interstitial F at the coincidence interface of Si-terminated CoSi2(111) with β-Si3N4(0001), one solute atom per 0.49 nm², matched at 4:1 surface cells, rotated by 0°, Si3N4 strained by -1.2% and -1.2%
functional: r²SCAN
remark: not checked against measurements; an idealized interface, with no sites tried inside the Si3N4; depends on the coverage, as the cell is narrow
segregation energy from its most stable form, which pushes one Co off its site into an interstice, in bulk CoSi2 (negative if bound) (most stable site): -1.81 eV

amorphous In-Zn oxide (In:Zn = 1:3), O atom (neighbours Zn at 1.88 Å (which has 4 O), Zn at 1.95 Å (4 O), Zn at 1.96 Å (4 O)), defect-free, quenched sample 5
functional: LAK ΔSCF on r2SCAN geometries
remark: not checked against measurements; a learned potential made the glass
O 1s core-level binding energy shift relative to the O average in the defect-free film: -0.24 eV

YAG (Al5O12Y3) (space group Ia-3d, #230), Co_Al defect, on the 16a site with 6 O neighbours at a mean 1.92 Å, in the growth that favours it most, with chemical potentials relative to the elements of -1.77 eV for Co and -6.84 eV for Al
functional: r2SCAN with HSE06 band edges
remark: not checked against measurements
E_f(q = +1, EF = E_VBM): -1.34 eV
E_f(q = -1, EF = E_VBM): 3.99 eV
E_f(q = -2, EF = E_VBM): 10.13 eV
formation energy with the Fermi level at midgap: 0.40 eV

NaCl-type ZnO with 1 Be substituted for Zn per 16 formula units, stress-free, space group R3m, pseudocubic axes a ≤ b ≤ c
functional: GGA-PBEsol
remark: the same calculation in r2SCAN+rVV10 missed its lab check; the gap is narrow, which makes responses unsure
soft-mode share of the a-axis lattice permittivity: 0.13
fraction of the b-axis ionic permittivity due to the soft mode: 0.13
soft-mode fraction of the ionic dielectric tensor component ε_ion,cc: 0.13

bare TiO2(101) (anatase), reaction SiCl3* → SiCl2* + Cl* (further dissociation; following Si2Cl6 → SiCl3* + SiCl3*; the grafted Si is bonded to one O of the surface; SiCl3 = trichlorosilyl), 1.16 nm² cell
functional: transition-state theory on rev-vdW-DF2//r2SCAN+rVV10
remark: not checked against measurements; other bonds change too
log10 k (s⁻¹) for barrier crossing from the initial state of the path, 100 °C: -8.3
log10 k (s⁻¹) for barrier crossing from the initial state of the path, 200 °C: -4.0
log10 k (s⁻¹) for barrier crossing from the initial state of the path, 300 °C: -1.2
log10 k (s⁻¹) for barrier crossing from the initial state of the path, 400 °C: 0.8

non-crystalline In–Ga–Zn oxide with [In]:[Ga]:[Zn] = 4:1:1, O atom (neighbours In at 2.17 Å (which has 6 O), In at 2.19 Å (6 O), In at 2.35 Å (6 O), In at 2.40 Å (5 O); 3.86 Å from the defect) at an O vacancy (charge 0; the missing O was bonded to 4 In; nearest metals In at 1.8 Å, In at 2.0 Å, In at 2.4 Å, In at 2.7 Å and In at 3.6 Å)
functional: r²SCAN
remark: not checked against measurements; a learned potential made the glass; it may ionize in a larger cell; with the core hole its sign may differ
initial-state ΔBE(O 1s) vs. the O mean in the defect-free film: -0.01 eV
initial-state ΔBE(O 1s) vs. the same atom without the defect: 0.42 eV

otherwise H-saturated Si(001)(2×1) containing rebonded SB steps, reaction C2H4(g) → C2H4* (addition to dangling bonds; one C atom bonds to each site) at the two atoms of the upper terrace's last dimer (bare Si and bare Si), 4.73 nm² cell
functional: r2SCAN+rVV10
distance between C and Si at the transition state, the shorter of two bonds the reaction forms: 2.14 Å
distance between C and Si at the transition state, the longer of two bonds the reaction forms: 3.08 Å
lower bound on the magnitude of the imaginary frequency at the transition state: 82 cm^-1

m-HfO2, N_O-Ti_Hf, charge +2, spin 1/2, on the O site with 3 Hf at a mean 2.08 Å, about C1 symmetry, nucleus: O with 1 Ti at 1.93 Å and 2 Hf at 2.13 to 2.20 Å, 2.46 Å from the atom with the most spin
functional: HSE
smallest-magnitude principal value of the ¹⁷O hyperfine tensor: -2.59 MHz
¹⁷O A-tensor eigenvalue of intermediate magnitude: -3.12 MHz
oxygen-17 hyperfine interaction tensor eigenvalue farthest from zero: -30.8 MHz
core contribution to the ¹⁷O Fermi contact term: 7.89 MHz